formula; symmetry; case; functional; remark; result; measured
D019 Mn3Ga; P63/mmc; -; rMS-RPBEl; not the ground state; "electronic DOS in a window of about ±0.4 eV centered on the Fermi energy 0.826 states/eV per atom; spin polarization near EF -50.04 %; max. atomic spin moment ms 3.433 Bohr magnetons"; ordered moment 2.4 μB (D0_19, for Mn)
trigonal PtCuAl; P-3m1; -; EAM (force field); -; "C11 168.4 GPa; C12 105.0 GPa; C13 79.43 GPa; C33 196.3 GPa; C44 6.87 GPa"; -
ScAgTe2; R3m; (11-20) surface, 8.4 Å film; HISS+SOC; -; calculated band-gap energy 2.09 eV; -
monoclinic Ca3Ag2F8; P2/m; (100) slab, slab thickness = 13.3 Å; HSE; -; E_vac − E_CBM 3.03 eV; -